Computed values

gaseous Co(CO)(NO)(py), name: carbonyl(nitrosyl)(pyridine)cobalt by ωB97X-D3(BJ) -> Hirshfeld charge q(Co) 0.07 e, net Hirshfeld charge on coordinated CO -0.08 e, qH(NO) -0.27 e, Hirshfeld charge on the pyridine ligand 0.28 e